{"compound": "Ga-Zn-O in the amorphous phase (Ga:Zn at. ratio 2:1)", "system": "Ga atom (bonded to 4 O; 3.76 Å from the defect) at interstitial H (charge +1; as a hydroxyl; nearest metals Ga at 2.3 Å, Ga at 2.4 Å, Ga at 2.6 Å, Ga at 3.3 Å and Ga at 3.3 Å)", "method": "r2SCAN", "remark": "not checked against measurements; a learned potential made the glass; without the cell's charged background, about 0.2 eV higher per unit of positive charge; with the core hole its sign may differ", "initial-state Ga 1s core-level shift (CLS) from the mean Ga binding energy in the defect-free film [eV]": 0.04, "initial-state Ga 1s core-level binding energy shift relative to the same atom in the defect-free structure [eV]": 0.02}
{"compound": "non-crystalline In–Ga–Zn oxide with [In]:[Ga]:[Zn] = 1:3:6", "system": "Ga atom (bonded to 4 O; 2.58 Å from the defect) at an O vacancy holding one H (charge -1; as H on metal; the missing O was bonded to 1 In, 1 Ga and 2 Zn; nearest metals Zn at 1.5 Å, Ga at 1.7 Å, Zn at 2.0 Å, In at 2.6 Å and Ga at 3.5 Å)", "method": "r2SCAN", "remark": "not checked against measurements; a learned potential made the glass; metals trap two of the electrons, and in HSE06 such forms are almost never as stable as charge +1; without the cell's charged background, about 0.2 eV higher per unit of positive charge; with the core hole its sign may differ", "initial-state Ga 1s core-level shift (CLS) from the mean Ga binding energy in the defect-free film [eV]": 0.18, "initial-state Ga 1s core-level binding energy shift relative to the same atom in the defect-free structure [eV]": -0.10}
{"compound": "In-Ga-O in the amorphous phase (In:Ga at. ratio 1:2)", "system": "Ga atom (bonded to 4 O; 3.54 Å from the defect) at an O vacancy with one H 4.3 Å away (charge +1; as H on metal; the missing O was bonded to 1 In and 2 Ga; the metals nearest to the vacant site are Ga at 1.9 Å, In at 2.0 Å, Ga at 2.3 Å, In at 2.9 Å and Ga at 3.5 Å)", "method": "r2SCAN", "remark": "not checked against measurements; a learned potential made the glass; without the cell's charged background, about 0.2 eV higher per unit of positive charge; with the core hole its sign may differ", "initial-state Ga 1s core-level shift (CLS) from the mean Ga binding energy in the defect-free film [eV]": 0.78, "initial-state Ga 1s core-level binding energy shift relative to the same atom in the defect-free structure [eV]": 0.52}
{"compound": "non-crystalline In–Ga–Zn oxide with [In]:[Ga]:[Zn] = 3:2:1", "system": "Ga atom (bonded to 4 O; 3.76 Å from the defect) at an O vacancy holding one H (charge -1; as H on metal; the missing O was bonded to 2 In and 2 Ga; nearest metals Ga at 1.6 Å, In at 2.1 Å, Ga at 2.2 Å, In at 2.8 Å and Zn at 3.4 Å)", "method": "r2SCAN", "remark": "not checked against measurements; a learned potential made the glass; it may ionize in a larger cell; metals trap two of the electrons, and in HSE06 such forms are almost never as stable as charge +1; without the cell's charged background, about 0.2 eV higher per unit of positive charge; with the core hole its sign may differ", "initial-state Ga 1s core-level shift (CLS) from the mean Ga binding energy in the defect-free film [eV]": -0.21, "initial-state Ga 1s core-level binding energy shift relative to the same atom in the defect-free structure [eV]": -0.24}
{"compound": "In-Ga-O in the amorphous phase (In:Ga at. ratio 1:5)", "system": "Ga atom (bonded to 4 O; 3.29 Å from the defect) at interstitial H (charge -1; as H on metal; nearest metals Ga at 1.6 Å, Ga at 2.3 Å, Ga at 2.4 Å, Ga at 2.8 Å and Ga at 3.0 Å)", "method": "r2SCAN", "remark": "not checked against measurements; a learned potential made the glass; usually not the lowest form at this charge; without the cell's charged background, about 0.2 eV higher per unit of positive charge; with the core hole its sign may differ", "initial-state Ga 1s core-level shift (CLS) from the mean Ga binding energy in the defect-free film [eV]": 0.16, "initial-state Ga 1s core-level binding energy shift relative to the same atom in the defect-free structure [eV]": 0.06}
{"compound": "amorphous In-Ga-Zn oxide (In:Ga:Zn = 1:4:1)", "system": "Ga atom (bonded to 4 O and 1 H; to 4 O without the defect; 1.68 Å from the defect) at an O vacancy holding one H (charge +1; as H on metal; the missing O was bonded to 2 Ga and 1 Zn; nearest metals Zn at 1.6 Å, Ga at 1.7 Å, Ga at 3.1 Å, Ga at 3.1 Å and Ga at 3.3 Å)", "method": "r2SCAN", "remark": "not checked against measurements; a learned potential made the glass; without the cell's charged background, about 0.2 eV higher per unit of positive charge; with the core hole its sign may differ", "initial-state Ga 1s core-level shift (CLS) from the mean Ga binding energy in the defect-free film [eV]": 0.39, "initial-state Ga 1s core-level binding energy shift relative to the same atom in the defect-free structure [eV]": -0.02}
{"compound": "amorphous Ga-Zn oxide (Ga:Zn = 1:1)", "system": "Ga atom (bonded to 4 O; 3.16 Å from the defect) at an O vacancy holding one H (charge -1; as H on metal; the missing O was bonded to 2 Ga and 1 Zn; nearest metals Ga at 1.9 Å, Zn at 2.1 Å, Ga at 2.6 Å, Zn at 3.0 Å and Zn at 3.1 Å)", "method": "r2SCAN", "remark": "not checked against measurements; a learned potential made the glass; metals trap two of the electrons; without the cell's charged background, about 0.2 eV higher per unit of positive charge; with the core hole its sign may differ", "initial-state Ga 1s core-level shift (CLS) from the mean Ga binding energy in the defect-free film [eV]": -0.06, "initial-state Ga 1s core-level binding energy shift relative to the same atom in the defect-free structure [eV]": -0.05}
{"compound": "Ga2O3 in the amorphous state", "system": "Ga atom (bonded to 5 O; 3.63 Å from the defect) at interstitial H (charge +1; as a hydroxyl; nearest metals Ga at 2.3 Å, Ga at 2.4 Å, Ga at 2.7 Å, Ga at 2.7 Å and Ga at 3.0 Å)", "method": "r2SCAN", "remark": "not checked against measurements; a learned potential made the glass; without the cell's charged background, about 0.2 eV higher per unit of positive charge; with the core hole its sign may differ", "initial-state Ga 1s core-level shift (CLS) from the mean Ga binding energy in the defect-free film [eV]": 0.02, "initial-state Ga 1s core-level binding energy shift relative to the same atom in the defect-free structure [eV]": 0.14}